First-principles data

crystal	space group	case	method	E_vac − E_F [eV]
(0 1 0) orthorhombic TaNb2C3 surface	No. 71	t_film = 8.9 Å	rev-vdW-DF2	4.0